Calculated properties

crystal	space group	method	result	experiment
RhLaSi2	R-3m, #166	DFT-PBEsol	calculated bandgap energy 0.00 eV	RhLaSi2 (oC16 (CeNiSi2 type), Cmcm): band gap 0 eV (a metal, no gap)
Rh2PtCu2Al3	Cmm2	DFT (r2SCAN)	ΔH_f -0.61 eV atom⁻¹	-